Formula	Space group	Method	Remark	Hole effective mass (harmonic mean over directions) [m₀]
PbFe₂ZrO₆	R3, #146	DFT-PBEsol	doubtful	2.006